With G0W0@ωB97X-D3(BJ)//ωB97X-D3(BJ), we obtain for gaseous Pd(O2CH)2 (name: bis(formato)palladium) (remark: not checked against measurements) a binding energy of occupied level 7 (counted from the highest, with levels of like energy grouped) of 12.4 eV, a binding energy of occupied level 8 (counted from the highest, with levels of like energy grouped) of 12.8 eV, a binding energy of occupied level 9 (counted from the highest, with levels of like energy grouped) of 13.2 eV, a binding energy of occupied level 10 (counted from the highest, with levels of like energy grouped) of 13.9 eV, a binding energy of occupied level 11 (counted from the highest, with levels of like energy grouped) of 15.9 eV and a binding energy of occupied level 12 (counted from the highest, with levels of like energy grouped) of 16.2 eV.

Calculations on gaseous As(NHMe)3 (name: tris(methylamino)arsine) with G0W0@ωB97X-D3(BJ)//ωB97X-D3(BJ) yield a binding energy of occupied level 7 (counted from the highest, with levels of like energy grouped) of 13.8 eV, a binding energy of occupied level 8 (counted from the highest, with levels of like energy grouped) of 13.8 eV, a binding energy of occupied level 9 (counted from the highest, with levels of like energy grouped) of 14.3 eV, a binding energy of occupied level 10 (counted from the highest, with levels of like energy grouped) of 14.6 eV, a binding energy of occupied level 11 (counted from the highest, with levels of like energy grouped) of 14.7 eV and a binding energy of occupied level 12 (counted from the highest, with levels of like energy grouped) of 15.1 eV.

With G0W0@ωB97X-D3(BJ)//ωB97X-D3(BJ), we obtain for gaseous AsH2Ph (name: phenylarsine) a binding energy of occupied level 7 (counted from the highest, with levels of like energy grouped) of 13.7 eV, a binding energy of occupied level 8 (counted from the highest, with levels of like energy grouped) of 14.6 eV, a binding energy of occupied level 9 (counted from the highest, with levels of like energy grouped) of 15.4 eV, a binding energy of occupied level 10 (counted from the highest, with levels of like energy grouped) of 17.1 eV, a binding energy of occupied level 11 (counted from the highest, with levels of like energy grouped) of 19.0 eV and a binding energy of occupied level 12 (counted from the highest, with levels of like energy grouped) of 19.8 eV.

With G0W0@ωB97X-D3(BJ)//ωB97X-D3(BJ), we obtain for gaseous ReMe3 (name: trimethylrhenium) (remark: not checked against measurements) a binding energy of occupied level 7 (counted from the highest, with levels of like energy grouped) of 11.5 eV, a binding energy of occupied level 8 (counted from the highest, with levels of like energy grouped) of 13.8 eV, a binding energy of occupied level 9 (counted from the highest, with levels of like energy grouped) of 14.1 eV, a binding energy of occupied level 10 (counted from the highest, with levels of like energy grouped) of 14.4 eV and a binding energy of occupied level 11 (counted from the highest, with levels of like energy grouped) of 21.9 eV.

With G0W0@ωB97X-D3(BJ)//ωB97X-D3(BJ), we obtain for gaseous GeMeI2 (name: diiodo(methyl)germanium) (remark: not checked against measurements) a binding energy of occupied level 7 (counted from the highest, with levels of like energy grouped) of 11.3 eV, a binding energy of occupied level 8 (counted from the highest, with levels of like energy grouped) of 11.6 eV, a binding energy of occupied level 9 (counted from the highest, with levels of like energy grouped) of 11.6 eV, a binding energy of occupied level 10 (counted from the highest, with levels of like energy grouped) of 12.0 eV, a binding energy of occupied level 11 (counted from the highest, with levels of like energy grouped) of 15.0 eV and a binding energy of occupied level 12 (counted from the highest, with levels of like energy grouped) of 15.9 eV.

With G0W0@ωB97X-D3(BJ)//ωB97X-D3(BJ), we obtain for gaseous Ta(NtBu)(NH2) (name: amido(tert-butylimido)tantalum) (remark: not checked against measurements) a binding energy of occupied level 7 (counted from the highest, with levels of like energy grouped) of 13.8 eV, a binding energy of occupied level 8 (counted from the highest, with levels of like energy grouped) of 13.9 eV, a binding energy of occupied level 9 (counted from the highest, with levels of like energy grouped) of 15.1 eV, a binding energy of occupied level 10 (counted from the highest, with levels of like energy grouped) of 15.3 eV, a binding energy of occupied level 11 (counted from the highest, with levels of like energy grouped) of 16.8 eV and a binding energy of occupied level 12 (counted from the highest, with levels of like energy grouped) of 17.5 eV.

With G0W0@ωB97X-D3(BJ)//ωB97X-D3(BJ), we obtain for gaseous AlBrI (name: bromoiodoaluminium) (remark: not checked against measurements) a binding energy of occupied level 7 (counted from the highest, with levels of like energy grouped) of 12.1 eV, a binding energy of occupied level 8 (counted from the highest, with levels of like energy grouped) of 13.8 eV, a binding energy of occupied level 9 (counted from the highest, with levels of like energy grouped) of 14.3 eV, a binding energy of occupied level 10 (counted from the highest, with levels of like energy grouped) of 21.3 eV and a binding energy of occupied level 11 (counted from the highest, with levels of like energy grouped) of 24.1 eV.

Calculations on gaseous FeBr(CO) (name: bromo(carbonyl)iron) with G0W0@ωB97X-D3(BJ)//ωB97X-D3(BJ) (remark: not checked against measurements) yield a binding energy of occupied level 7 (counted from the highest, with levels of like energy grouped) of 11.4 eV, a binding energy of occupied level 8 (counted from the highest, with levels of like energy grouped) of 12.3 eV, a binding energy of occupied level 9 (counted from the highest, with levels of like energy grouped) of 16.4 eV, a binding energy of occupied level 10 (counted from the highest, with levels of like energy grouped) of 16.5 eV, a binding energy of occupied level 11 (counted from the highest, with levels of like energy grouped) of 16.7 eV and a binding energy of occupied level 12 (counted from the highest, with levels of like energy grouped) of 19.8 eV.